| formula | symmetry | system | functional | calculated energy gap [eV] |
|---|---|---|---|---|
| W$_{2}$S$_{3}$Se | P$\bar{6}$m2, hexagonal | P-6m2 order with 20% unlike pairs | PBE0@PBE | 1.63 |
| SnGeS$_{4}$ | P$\bar{4}$2$_{1}$m, tetragonal | - | LDA | 0.00 |
| Al$_{4}$PAsSb$_{2}$ | I$\bar{4}$, tetragonal | - | PBE0 | 2.46 |
| SnSiO$_{4}$ | Cmmm, orthorhombic | +0.75% biaxial strain in the (001) plane | GW (G0W0@PBE) | 3.99 |